RuCo4Al4Si (ruthenium cobalt aluminum silicide) (Amm2, No. 38) was studied in DFT (PBEsol), where its average distance from Si to its 8 nearest neighbors equals 2.399 angstrom.

Within DFT (PBEsol), Ti2Zr2Si3GeTe4 (Fmm2, No. 42) is found to have an average distance from Si to its 8 nearest neighbors of 2.665 angstrom.